{"compound": "Cu3In2GaS3Se3", "space_group": "P31m", "method": "DFT (PBE)", "remark": "doubtful: it includes the strain energy of another functional's geometry", "enthalpy of mixing ΔH_mix from the P3m1 end members CuInSSe and CuGaSSe [meV per atom]": -3.053}
{"compound": "Cu3InGa2S3Se3", "space_group": "P31m", "method": "PW91", "remark": "doubtful: it includes the strain energy of another functional's geometry", "enthalpy of mixing ΔH_mix from the P3m1 end members CuInSSe and CuGaSSe [meV per atom]": -3.888}